* the gas-phase dissociative electron attachment e⁻ + Si2HCl5 → SiCl3 + SiHCl2⁻, parent molecule: pentachlorodisilane: CCSD(T)//ωB97X-D3(BJ) (remark: not checked against measurements) thermodynamic threshold energy at 0 K 0.98 eV
* gas-phase dissociative electron attachment e⁻ + GeCl2(NCMe) → GeCl(NCMe) + Cl⁻, NCMe: acetonitrile: CCSD(T)//ωB97X-D3(BJ) (remark: not checked against measurements) thermodynamic threshold energy at 0 K 0.49 eV
* gas-phase dissociative ionization e⁻ + Si(SiMe3)F3 → Si(SiMe3)F2⁺ + F + 2 e⁻: PBE0-D3(BJ)//ωB97X-D3(BJ) (remark: not checked against measurements) thermodynamic threshold energy at 0 K 13.39 eV
* dissociative electron capture by gaseous WOCl₄(AsH₃) to form the WOCl₄⁻ anion and neutral AsH₃: PBE0-D3(BJ)//ωB97X-D3(BJ) (remark: not checked against measurements) thermodynamic threshold energy at 0 K -3.19 eV
* the gas-phase dissociative ionization e⁻ + Sn(O2CH)2 → Sn(O2CH)⁺ + O2CH + 2 e⁻: B2GP-PLYP-D3(BJ)//ωB97X-D3(BJ) (remark: not checked against measurements) thermodynamic threshold energy at 0 K 11.27 eV
* the gas-phase dissociative ionization e⁻ + InHI → InI⁺ + H + 2 e⁻: PBE0-D3(BJ)//ωB97X-D3(BJ) (remark: not checked against measurements) thermodynamic threshold energy at 0 K 9.57 eV
* gas-phase dissociative electron attachment e⁻ + PH(NHMe)2 → PH(NHMe)⁻ + NHMe: B2GP-PLYP-D3(BJ)//ωB97X-D3(BJ) (remark: not checked against measurements) thermodynamic threshold energy at 0 K 2.52 eV
* H⁻ production by DEA to gas-phase BH₂(CO) with BH(CO) as the neutral fragment: B2GP-PLYP-D3(BJ)//ωB97X-D3(BJ) (remark: not checked against measurements) thermodynamic threshold energy at 0 K 3.30 eV
* gas-phase dissociative electron attachment e⁻ + GeMe2Br2 → GeMeBr2⁻ + CH3: PBE0-D3(BJ)//ωB97X-D3(BJ) (remark: not checked against measurements) thermodynamic threshold energy at 0 K 0.32 eV
* ion-pair production in the gas phase (e + CH₂FCH=CH₂ → CH₂FCCH₂⁺ + H⁻ + e), parent molecule: 3-fluoropropene: CCSD(T)//ωB97X-D3(BJ) (remark: not checked against measurements) thermodynamic threshold energy at 0 K 12.08 eV
* gas-phase dissociative electron attachment e⁻ + GaH2(NMe2) → GaH(NMe2) + H⁻: PBE0-D3(BJ)//ωB97X-D3(BJ) (remark: not checked against measurements) thermodynamic threshold energy at 0 K 2.76 eV
* formation of the SiH(OSiH₃)⁺/H⁻ ion pair in electron collisions with free SiH₂(OSiH₃) molecules: PBE0-D3(BJ)//ωB97X-D3(BJ) (remark: not checked against measurements) thermodynamic threshold energy at 0 K 10.16 eV
* ion-pair process e⁻ + P(SiH₃)₃ → [P(SiH₃)₂]⁻ + [SiH₃]⁺ + e⁻ (gas phase): PBE0-D3(BJ)//ωB97X-D3(BJ) (remark: not checked against measurements) thermodynamic threshold energy at 0 K 9.03 eV
* F⁻ production by DEA to gas-phase AsF₃ with AsF₂ as the neutral fragment: CCSD(T)//ωB97X-D3(BJ) (remark: not checked against measurements) thermodynamic threshold energy at 0 K 1.69 eV
* the gas-phase dissociative ionization e⁻ + HfCl3(NC4H8) → HfCl3⁺ + NC4H8 + 2 e⁻, ligand: pyrrolidino: ωB97M-V//ωB97X-D3(BJ) (remark: not checked against measurements) thermodynamic threshold energy at 0 K 11.97 eV
* O⁻ production by DEA to gas-phase VOCl₂ with VCl₂ as the neutral fragment: PBE0-D3(BJ)//ωB97X-D3(BJ) (remark: not checked against measurements) thermodynamic threshold energy at 0 K 4.14 eV
* gas-phase reaction e + LaH₂(OH) → LaH(OH) + H⁺ + 2e: r2SCAN-D4//ωB97X-D3(BJ) (remark: not checked against measurements) thermodynamic threshold energy at 0 K 16.35 eV
* gas-phase ion-pair formation e⁻ + InMe2(SH) → InMe(SH)⁺ + CH3⁻ + e⁻: r2SCAN-D4//ωB97X-D3(BJ) (remark: not checked against measurements) thermodynamic threshold energy at 0 K 9.14 eV
* reaction Cr(CO)₄(g) + e⁻ → Cr(CO)₃(g) + CO⁺(g) + 2e⁻: B2GP-PLYP-D3(BJ)//ωB97X-D3(BJ) (remark: this method's mean absolute error is over its lab check's limit; the double hybrid and the other functionals disagree; a ground state's spin is unsure) thermodynamic threshold energy at 0 K 16.90 eV
* gas-phase ion-pair formation e⁻ + Al(NMe3) → Al⁻ + NMe3⁺ + e⁻: PBE0-D3(BJ)//ωB97X-D3(BJ) (remark: not checked against measurements) thermodynamic threshold energy at 0 K 7.77 eV
* formation of the ZrI⁺/O⁻ ion pair in electron collisions with free ZrOI molecules: ωB97M-V//ωB97X-D3(BJ) (remark: not checked against measurements) thermodynamic threshold energy at 0 K 12.77 eV
* gas-phase dissociative electron attachment e⁻ + Si(NEtMe)(OMe)3 → Si(OMe)3⁻ + NEtMe: B2GP-PLYP-D3(BJ)//ωB97X-D3(BJ) (remark: not checked against measurements) thermodynamic threshold energy at 0 K 3.05 eV
* dissociative ionization of gas-phase NHCl by electron impact to give NH⁺ + Cl + 2e⁻: PBE0-D3(BJ)//ωB97X-D3(BJ) (remark: not checked against measurements; a ground state's spin is unsure) thermodynamic threshold energy at 0 K 16.45 eV
* dissociative ionization of gas-phase HOCl by electron impact to give ClO⁺ + H + 2e⁻: B2GP-PLYP-D3(BJ)//ωB97X-D3(BJ) (remark: not checked against measurements) thermodynamic threshold energy at 0 K 14.67 eV
* dissociative ionization of gas-phase SeO₂Cl₂ by electron impact to give SeOCl₂⁺ + O + 2e⁻: B2GP-PLYP-D3(BJ)//ωB97X-D3(BJ) (remark: not checked against measurements) thermodynamic threshold energy at 0 K 13.10 eV
* the gas-phase dissociative ionization e⁻ + SiClBrI → SiClI + Br⁺ + 2 e⁻: PBE0-D3(BJ)//ωB97X-D3(BJ) (remark: not checked against measurements) thermodynamic threshold energy at 0 K 14.15 eV
* gas-phase ion-pair formation e⁻ + AsH2(OiPr) → AsH(OiPr)⁺ + H⁻ + e⁻: ωB97M-V//ωB97X-D3(BJ) (remark: not checked against measurements) thermodynamic threshold energy at 0 K 9.81 eV
* gas-phase dissociative ionization e⁻ + HfCl4(NCMe) → HfCl4⁺ + MeCN + 2 e⁻, NCMe: acetonitrile: B2GP-PLYP-D3(BJ)//ωB97X-D3(BJ) (remark: not checked against measurements) thermodynamic threshold energy at 0 K 12.22 eV
* formation of the NbOF₂⁺/F⁻ ion pair in electron collisions with free NbOF₃ molecules: ωB97M-V//ωB97X-D3(BJ) (remark: not checked against measurements) thermodynamic threshold energy at 0 K 11.68 eV
* gas-phase dissociative ionization e⁻ + Hf(MeCp)(NMe2)2 → Hf(MeCp)(NMe2)⁺ (rearranged) + NMe2 + 2 e⁻: B2GP-PLYP-D3(BJ)//ωB97X-D3(BJ) (remark: not checked against measurements) thermodynamic threshold energy at 0 K 9.36 eV
* dissociative ionization of gas-phase GeHCl₂ by electron impact to give GeCl₂⁺ + H + 2e⁻: B2GP-PLYP-D3(BJ)//ωB97X-D3(BJ) (remark: not checked against measurements) thermodynamic threshold energy at 0 K 11.32 eV
* the gas-phase ion-pair formation e⁻ + GeMeBr → GeBr⁺ + CH3⁻ + e⁻: B2GP-PLYP-D3(BJ)//ωB97X-D3(BJ) (remark: not checked against measurements) thermodynamic threshold energy at 0 K 9.94 eV